Computed values

Crystal; Case; Theory; Remark; Result
amorphous InGaZnO4; "H atom (neighbours Zn at 1.75 Å (which has 3 O), In at 2.13 Å (5 O); nearest O at 2.59 and 2.70 Å; H at 1.91 Å) at an O vacancy holding two H (charge +1; as two H on metals; the missing O was bonded to 3 In and 1 Zn; nearest metals Zn at 1.7 Å, In at 2.3 Å, In at 2.3 Å, In at 2.5 Å and Zn at 3.0 Å)"; LAK on r2SCAN geometries; "a learned potential made the glass; the structure isn't a minimum in HSE06; this form is never the stable one in HSE06"; site-projected s spin magnetisation (PAW sphere) 0.136 electrons
amorphous indium zinc oxide with an atomic In:Zn ratio of 1:5; "In atom (neighbours O at 2.16, 2.16, 2.19, 2.22, 2.24 and 2.31 Å; nearest metal Zn at 3.06 Å; 3.88 Å from the defect) at interstitial H (charge 0; as H on metal; nearest metals Zn at 1.7 Å, Zn at 1.7 Å, In at 2.8 Å, Zn at 3.0 Å and In at 3.0 Å)"; LAK on r2SCAN geometries; "a learned potential made the glass; the structure isn't a minimum in HSE06; this form is never the stable one in HSE06"; "site-projected s spin magnetisation (PAW sphere) -0.002 electrons; p contribution to the atom's net spin in its projector augmented-wave (PAW) sphere -0.002 electrons; on-site d spin population (PAW sphere) 0.000 electrons"
amorphous indium zinc oxide with an atomic In:Zn ratio of 1:3; "Zn atom (neighbours O at 1.85, 1.87 and 2.24 Å; nearest metal Zn at 2.67 Å; 2.44 Å from the defect) at an O vacancy (charge +1; the missing O was bonded to 2 In and 2 Zn; nearest metals In at 2.0 Å, Zn at 2.4 Å, In at 2.5 Å, Zn at 2.7 Å and Zn at 2.8 Å)"; r2SCAN; "a learned potential made the glass; it may ionize in a larger cell; this form is never the stable one in HSE06"; "site-projected s spin magnetisation (PAW sphere) 0.011 electrons; p contribution to the atom's net spin in its projector augmented-wave (PAW) sphere 0.019 electrons; on-site d spin population (PAW sphere) 0.018 electrons"
a-InGaZnO (In:Ga:Zn = 1:1:2); "In atom (neighbours O at 2.07, 2.08, 2.14 and 2.15 Å; nearest metal In at 3.00 Å; 2.8 Å from the defect) at an O vacancy holding one H (charge 0; as H on metal; the missing O was bonded to 3 In and 1 Zn; nearest metals Zn at 1.9 Å, In at 2.2 Å, In at 2.8 Å, In at 3.4 Å and Zn at 3.8 Å)"; LAK on r2SCAN geometries; "a learned potential made the glass; this form is never the stable one in HSE06"; "site-projected s spin magnetisation (PAW sphere) 0.006 electrons; p contribution to the atom's net spin in its projector augmented-wave (PAW) sphere 0.023 electrons; on-site d spin population (PAW sphere) 0.009 electrons"
amorphous form of Ga2O3; "Ga atom (neighbours O at 1.85, 1.90, 1.98 and 2.24 Å; nearest metal Ga at 3.00 Å; 1.95 Å from the defect) with the most spin in its sphere at an O vacancy (charge +1; the missing O was bonded to 3 Ga; nearest metals Ga at 1.7 Å, Ga at 2.0 Å, Ga at 2.3 Å, Ga at 3.3 Å and Ga at 3.3 Å)"; LAK on r2SCAN geometries; "a learned potential made the glass; this form is never the stable one in HSE06"; "site-projected s spin magnetisation (PAW sphere) 0.081 electrons; p contribution to the atom's net spin in its projector augmented-wave (PAW) sphere 0.086 electrons; on-site d spin population (PAW sphere) 0.012 electrons"
a-InGaZnO (In:Ga:Zn = 1:4:1); "In atom (neighbours O at 2.14, 2.15, 2.16, 2.22 and 2.23 Å; nearest metal Ga at 3.00 Å; 4.3 Å from the defect) at an O vacancy (charge +1; the missing O was bonded to 1 In and 2 Ga; nearest metals In at 1.2 Å, Ga at 2.6 Å, Ga at 3.1 Å, Ga at 3.3 Å and Zn at 3.4 Å)"; HSE06 on r2SCAN geometries; "a learned potential made the glass; this form is never the stable one in HSE06"; "site-projected s spin magnetisation (PAW sphere) 0.002 electrons; p contribution to the atom's net spin in its projector augmented-wave (PAW) sphere 0.000 electrons; on-site d spin population (PAW sphere) 0.000 electrons"
amorphous In-Ga-Zn oxide (In:Ga:Zn = 2:1:2); "H atom (neighbours Zn at 1.70 Å (which has 4 O); nearest O at 2.32 and 2.50 Å) with the most spin in its sphere at interstitial H (charge 0; as H on metal; nearest metals Zn at 1.7 Å, Zn at 2.8 Å, Ga at 2.9 Å, In at 3.2 Å and In at 3.3 Å)"; r2SCAN; "a learned potential made the glass; the structure isn't a minimum in HSE06; this form is never the stable one in HSE06"; site-projected s spin magnetisation (PAW sphere) 0.255 electrons
a-InGaZnO (In:Ga:Zn = 1:3:2); "Ga atom (neighbours O at 1.83, 1.85, 1.85 and 1.88 Å; nearest metal Ga at 2.81 Å; 2.61 Å from the defect) at interstitial H (charge 0; as H on metal; nearest metals Zn at 1.8 Å, Ga at 2.4 Å, Ga at 2.6 Å, Ga at 3.1 Å and Ga at 3.3 Å)"; r2SCAN; "a learned potential made the glass; this form is never the stable one in HSE06"; "site-projected s spin magnetisation (PAW sphere) -0.001 electrons; p contribution to the atom's net spin in its projector augmented-wave (PAW) sphere -0.002 electrons; on-site d spin population (PAW sphere) 0.000 electrons"